amorphous indium zinc oxide (1:5 In:Zn) with one O replaced by F (at an O site originally bonded to Zn at 1.96 Å, Zn at 1.98 Å, Zn at 2.00 Å, In at 2.23 Å) was studied in HSE (remark: a learned potential made the glass; not checked against measurements; one site in one model), where its Fermi level, counted upwards from the conduction band minimum, at which the ion takes two electrons and parts into a neutral O vacancy and a distant ion (charge +1) equals 0.96 eV.
Within PBEsol ΔSCF on r2SCAN+rVV10 geometries, an O atom (bonded to C, and to 3 Mo of the surface) of intact adsorbed 2,2,6,6-tetramethyl-3,5-heptanedione (enol) on clean Mo(110) (coverage 0.65 per nm²) (remark: not checked against measurements) is found to have a core-level O 1s binding-energy shift (relative to O bonded to C in gaseous Hthd, after adding the adsorbate-free surface's work function) of -0.58 eV.
Substitutional S on the Rh site at the 1/2⟨110⟩ edge dislocation in Rh (space group Fm-3m, No. 225) (Burgers vector 1/2⟨110⟩, line along ⟨112⟩, glide plane (111), one defect per 9.3 Å of line) was studied in GGA-PBEsol, where its d_NN(S) in the bulk equals 2.35 angstrom and its Löwdin partial charge of S in bulk material equals -0.01 e.
Within r2SCAN+rVV10, the reaction 1/2 S2(g) → S(surface) on S-covered Au(100) at a coverage of 0.7 S atoms/nm², starting from the clean surface (1.34 nm² cell) (remark: this method missed its lab check) is found to have an average ΔE of reaction over the coverage range from zero to the present coverage of -1.49 eV.
Within HSE, Ga-site Ge next to Ga-site Ca in β-Ga2O3 (space group C2/m, No. 12) (charge +1, spin 1/2, on the Ga site with 4 O at a mean 1.84 Å and the Ga site with 6 O at a mean 2.00 Å, about C1 symmetry, nucleus: Ga with 6 O at 1.94 to 2.09 Å, 4.4 Å from the atom with the most spin) (remark: the isotropic part lacks core polarization) is found to have a ⁶⁹Ga isotropic hyperfine coupling of -8.03 MHz and a Ga-69 dipolar hyperfine constant A_dip (A∥ = A_iso + 2A_dip) of 0.70 MHz.
Sn-site Cu in cassiterite (SnO2) (net spin 2 μB at charge -1 and 1 μB at charge -2) was studied in HSE, where its (-/2-) double acceptor level above the valence band equals 2.39 eV and its (-/2-) double acceptor level below the conduction band equals 0.47 eV.
Within PBEsol ΔSCF on r2SCAN+rVV10 geometries, a surface Al atom (bonded to 5 O, and to C of the adsorbate; 1.4 Å below the adsorbate-free surface's top heavy atom) beside reacted AlMe3 (split into C2H6Al (on Al and O) and CH3 (on Al)) on α-Al2O3 with a hydroxylated (1-102) facet carrying terminal OH at 4.1 nm⁻² and bridged OH at 4.1 nm⁻² (coverage 0.82 per nm²) (remark: its lab check passed, but had no case like this; its calibration, in a metal, may not carry over; other products may be lower) is found to have a binding energy E_b of the aluminum 2p3/2 level with respect to the vacuum level of the surface without adsorbates (calibrated to one measured line) of 78.43 eV.
thermal ALD of RuSi on Ru/Si-terminated CsCl-type RuSi(110) from Ru(Me-amd)2(CO)2, then SiH3CH3 (doses: 10 Pa for 2 s then 100 Pa for 10 s, with 5 s purges, Me-amd: N,N'-dimethylacetamidinate) was studied in a mean-field microkinetic model on optB88-vdW//rev-vdW-DF2 (worse than guessing on published processes) (remark: this model missed its lab check; growth from the precursor alone may be false; the model has no sink for the precursor's carbon, so any that stays limits growth; saturation is unsure, as dense layers rebuild the surface; no growth of RuSi, with solid Si3N4 favoured; that may be false, as this functional puts deposition too far uphill; not yet steady), where its net growth per cycle of ruthenium at a deposition temperature of 200 °C equals 0.015 atoms/nm² and its net growth per cycle of silicon at a deposition temperature of 200 °C equals 0.022 atoms/nm².
An ordered monolayer of the carboxylic acid C13H26O2 (R-COOH → RCOO* + H*, R = dodecyl, H* on a surface anion) on clean hexagonal La2O3(0001) (2.99 molecules per nm², 2 per cell) was studied in rev-vdW-DF2 (remark: this kind of calculation missed its lab check; such changes were mostly too negative; includes a rearrangement of the surface), where its WF shift vs. uncoated substrate (flat-band vacuum-level step) equals -0.92 eV.
One He atom in amorphous Y2O3 network was studied in transition-state theory on r2SCAN on r2SCAN+rVV10 geometries (remark: not checked against measurements; a learned potential made the glass; uncertain by an order of magnitude or more; a real film may be far more permeable; in some cells counted from a lower form of the glass), where its common logarithm of the infinite-dilution permeability in mol m⁻¹ s⁻¹ Pa⁻¹ at T = 25 °C (median of 5 supercells) equals -39.1, its common logarithm of the infinite-dilution permeability in mol m⁻¹ s⁻¹ Pa⁻¹ at T = 200 °C (median of 5 supercells) equals -29.7 and its common logarithm of the infinite-dilution permeability in mol m⁻¹ s⁻¹ Pa⁻¹ at T = 400 °C (median of 5 supercells) equals -24.9.
Within r2SCAN+rVV10, single-layer AlInSe2Te with the α-In2Se3 structure, layer sequence Se–Al–Te–In–Se from the bottom (the polar form is the one with its fourfold metal below, uniform polarization reversal at fixed lattice, starting with the fourfold metal below and sixfold above, s is the path length over all atoms) (remark: not checked against measurements) is found to have an electrostatic potential jump across the slab at s = 0.38 Å, top minus bottom vacuum of -1.39 V, an electrostatic potential jump across the slab at s = 0.77 Å, top minus bottom vacuum of -1.30 V, an electrostatic potential jump across the slab at s = 1.17 Å, top minus bottom vacuum of -1.17 V, an electrostatic potential jump across the slab at s = 1.55 Å, top minus bottom vacuum of -0.99 V, an electrostatic potential jump across the slab at s = 1.94 Å, top minus bottom vacuum of -0.69 V and an electrostatic potential jump across the slab at s = 2.33 Å, top minus bottom vacuum of -0.30 V.
Within G0W0@ωB97X-D3(BJ)//ωB97X-D3(BJ), gaseous IrHCl2 (name: dichlorohydridoiridium) (remark: not checked against measurements) is found to have a binding energy of the occupied level numbered 7 from the HOMO, degenerate sets counted once of 12.0 eV, a binding energy of the occupied level numbered 8 from the HOMO, degenerate sets counted once of 12.7 eV, a binding energy of the occupied level numbered 9 from the HOMO, degenerate sets counted once of 12.8 eV, a binding energy of the occupied level numbered 10 from the HOMO, degenerate sets counted once of 13.1 eV, a binding energy of the occupied level numbered 11 from the HOMO, degenerate sets counted once of 14.0 eV and a binding energy of the occupied level numbered 12 from the HOMO, degenerate sets counted once of 14.4 eV.
Within r2SCAN+rVV10, a free-standing (100) film of 6 cation layers cut from polar orthorhombic (Pca21) HfO2 (polar axis c, 1×2 cell, bare, doped with 1 Nb for Hf and 1 N for O per 51 Å² cell, dopants in the outermost cation layer) (remark: not checked against measurements; the doped film is only metastable) is found to have an energy of solution of Nb from monoclinic NbON, releasing monoclinic HfO2 of -0.337 eV per Nb and a change in vacuum-level offset upon doping (face nearer the dopants minus far face) of -0.29 eV.
A vacancy on the Ti sublattice in anatase TiO2 (net spin 1 μB at charge -1 and 0 μB at charge -2, in a metastable form at charge -1) was studied in HISS (remark: one charge is never the lowest (negative U); the host also self-traps holes; such barriers missed their lab check, and real ones can be far lower), where its Marcus barrier for hole capture in charge state -2 equals 0.02 eV.
Within binary-encounter-Bethe (BEB) theory on Hartree-Fock orbitals with an ωB97M-V threshold, gaseous GeMe2(tBu) (name: (tert-butyl)dimethylgermanium) (remark: this method missed its lab check) is found to have a peak electron-impact total ionization cross section (TICS) of 20.3 Å².
An O atom (neighbours Zn at 2.00 Å (which has 4 O), In at 2.10 Å (6 O), In at 2.22 Å (6 O), In at 2.22 Å (6 O)) in a-InGaZnO4 cooled at a rate of 270 × 10¹² K/s (defect-free, quenched sample 6, 1 eV broadening, energy scale calibrated to ZnO's measured peak) was studied in LAK with a full core hole on r2SCAN geometries (remark: such values missed their lab check; a learned potential made the glass), where its O K-edge absorption onset at a cross section of 0.25 Mb equals 531.97 eV, its normalized first moment of the O K-edge XAS spectrum over 528–548 eV equals 538.29 eV, its energy position of peak 1 of 2 in the O K-edge X-ray absorption near-edge structure equals 533.8 eV and its O K-edge absorption peak energy (2nd of 2 peaks) equals 538.0 eV.